First-principles data

GGA-PBEsol run on GeNi2Si (No. 25), uniaxial strain ε = +1.6% along [001] finished: maximum first-shell Ni–neighbour separation r_max = 2.705 Å, average strain perpendicular to the loading direction = -0.470 %
GGA-PBEsol run on FeNiO2 (No. 12), uniaxial strain ε = -1.5% along [010] finished: maximum first-shell Ni–neighbour separation r_max = 2.096 Å, average strain perpendicular to the loading direction = 0.507 %
GGA-PBEsol run on GeNi3Pd3Si2 (No. 6), uniaxial strain ε = -1.5% along [100] finished: maximum first-shell Ni–neighbour separation r_max = 2.831 Å, average strain perpendicular to the loading direction = 0.603 %
GGA-PBE run on CuNi (No. 65), under 6 GPa finished: maximum first-shell Ni–neighbour separation r_max = 2.913 Å, ΔV/V_0 = -3.209 %
GGA-PBE run on Ni3PtSi4 (No. 36), uniaxial strain ε = +0.8% along [010] finished: maximum first-shell Ni–neighbour separation r_max = 2.811 Å, average strain perpendicular to the loading direction = -0.247 %
GGA-PBEsol run on Ag3Ni3Sn2 (No. 6), uniaxial strain ε = -0.8% along [100] finished: maximum first-shell Ni–neighbour separation r_max = 2.959 Å, average strain perpendicular to the loading direction = 0.271 %
GGA-PBEsol run on Ge2Ni3PtSi2 (No. 6), uniaxial strain ε = +3% along [001] finished: maximum first-shell Ni–neighbour separation r_max = 2.856 Å, average strain perpendicular to the loading direction = -0.978 %
GGA-PBE run on NiRu3 (No. 36) finished: maximum first-shell Ni–neighbour separation r_max = 2.689 Å
GGA-PBEsol run on Co3Ni (P2/m), +1.5% uniaxial strain along [001] finished: maximum first-shell Ni–neighbour separation r_max = 2.479 Å, average strain perpendicular to the loading direction = -0.320 %